{"formula": "TiMoS3Te", "sg": "P3m1", "xc": "rev-vdW-DF2", "density of electronic states g(E) within roughly 0.4 eV on either side of the Fermi level [states/eV per atom]": 0.441}
{"formula": "Ta2WMoP4", "sg": "P-6m2", "xc": "HSE06", "density of electronic states g(E) within roughly 0.4 eV on either side of the Fermi level [states/eV per atom]": 0.359}
{"formula": "Zr7CN6", "sg": "C2/m", "case": "neutral missing Zr atom (site 3 of 4), 42-atom supercell", "xc": "r²SCAN", "density of electronic states g(E) within roughly 0.4 eV on either side of the Fermi level [states/eV per atom]": 0.271}
{"formula": "MoFe2Al", "sg": "Fm-3m", "case": "Cr at the Mo position, 1-in-8 replacement", "xc": "MVS", "remark": "not the ground state; doubtful", "density of electronic states g(E) within roughly 0.4 eV on either side of the Fermi level [states/eV per atom]": 0.945, "spin polarization near the Fermi level [%]": -39.32, "total spin moment per cell [μ_B]": 27.33, "maximum atom-resolved spin moment [μ_B]": 3.069}